Simulation summary

When MoCrSe$_6$ [Pm] is calculated with DFT (LDA) (remark: doubtful), the density of electronic states g(E) within roughly 0.2 eV on either side of the Fermi level is 0.272 states/eV per atom.
When PdAg5Sn2 [Pmm2] is calculated with PW91, the density of electronic states g(E) within roughly 0.2 eV on either side of the Fermi level is 0.294 states/eV per atom.
We ran DFT-PBE on Cr$_3$MnSi$_4$ [R3] (-0.8% biaxial strain in the (0001) plane) and found that its density of electronic states g(E) within roughly 0.2 eV on either side of the Fermi level is 0.916 states/eV per atom and its spin polarisation near the Fermi level is 10.46 %.
We ran DFT-PBEsol on MgIn3 [Pm-3m] and found that its density of electronic states g(E) within roughly 0.2 eV on either side of the Fermi level is 0.390 states/eV per atom and its mean Fermi velocity ⟨v$_F$⟩ is 12.69 10⁵ m/s.
When Nd2O2Se [P-3m1] (+1% biaxial strain in the (0001) plane) is calculated with DFT-PBEsol, the density of electronic states g(E) within roughly 0.2 eV on either side of the Fermi level is 4.997 states/eV per atom, the spin polarisation near the Fermi level is 100 % and the maximum site-projected spin moment is 3.019 μB.
We ran rev-vdW-DF2 on ZrPdSe$_4$ [P2/m] and found that its density of electronic states g(E) within roughly 0.2 eV on either side of the Fermi level is 0.306 states/eV per atom.
When Ca$_2$SnSb [Amm2] (+2.4% biaxial strain in the (010) plane, other dimensions held) is calculated with DFT-PBEsol, the density of electronic states g(E) within roughly 0.2 eV on either side of the Fermi level is 0.613 states/eV per atom, the mean Fermi velocity ⟨v$_F$⟩ is 4.766 10⁵ m/s and the ⟨σ$_∥$⟩ (tension positive) is 2.057 GPa.
We ran DFT-r2SCAN on LaInSb [I4$_1$md] (at 1.5 GPa) and found that its density of electronic states g(E) within roughly 0.2 eV on either side of the Fermi level is 0.354 states/eV per atom.
When CoNi2Si6 [Immm] (-1% biaxial strain in the (001) plane) is calculated with DFT-r2SCAN, the density of electronic states g(E) within roughly 0.2 eV on either side of the Fermi level is 0.118 states/eV per atom.
When CuMnO2 [C2/m] is calculated with WC (remark: not the ground state; doubtful), the density of electronic states g(E) within roughly 0.2 eV on either side of the Fermi level is 0.098 states/eV per atom and the spin polarisation near the Fermi level is 24.91 %.
When a two-dimensional structure of NiSBr is calculated with DFT-PBE, the density of electronic states g(E) within roughly 0.2 eV on either side of the Fermi level is 0.632 states/eV per atom.
We ran LDA (VWN) on PdSeTe [P3m1] and found that its density of electronic states g(E) within roughly 0.2 eV on either side of the Fermi level is 0.445 states/eV per atom and its mean Fermi velocity ⟨v$_F$⟩ is 6.303 10⁵ m/s.
We ran DFT-PBE on Hg$_2$Sn$_2$STe$_3$ [Pmmm] and found that its density of electronic states g(E) within roughly 0.2 eV on either side of the Fermi level is 0.400 states/eV per atom.
When TaRu$_2$ [Fd$\bar{3}$m] is calculated with RPBE, the density of electronic states g(E) within roughly 0.2 eV on either side of the Fermi level is 1.237 states/eV per atom.
When CoNi$_3$B$_2$ [Fmm2] (-0.75% biaxial strain in the (001) plane) is calculated with DFT (LDA), the density of electronic states g(E) within roughly 0.2 eV on either side of the Fermi level is 0.787 states/eV per atom, the spin polarisation near the Fermi level is -12.81 % and the maximum site-projected spin moment is 0.396 μB.
We ran r2SCAN+rVV10 on NbReS$_2$Se$_2$ [P$\bar{6}$m2] (-1.5% biaxial strain in the (0001) plane) and found that its density of electronic states g(E) within roughly 0.2 eV on either side of the Fermi level is 0.708 states/eV per atom.